Simulation summary

At the transition-state theory on r2SCAN+rVV10 (no better than guessing on published processes) level, the initial uptake of MoOF4 after the inhibitor (dimethylamino)trimethylsilane (100 Pa; a layer with a one-molecule gap in each cell wherever it stays) on bare W(110) versus amorphous Si3N4 with 4.3 NH2 and 4.3 NH per nm² (precursor at 10 Pa) (remark: this method missed its lab check on sticking probabilities; first steps on ideal surfaces, not a film's selectivity; one patch of a glass that a learned potential made; the slab has a lower form; this approach missed its lab check on selectivity; uptake on W(110) may be too high) shows a log10 of the uptake selectivity for W(110) over Si3N4 (ratio of rates) at 250 °C of 0.0, a log10 of the uptake selectivity for W(110) over Si3N4 (ratio of rates) at 400 °C of 0.0 and a log10 of the uptake selectivity for W(110) over Si3N4 (ratio of rates) at 550 °C of 0.1.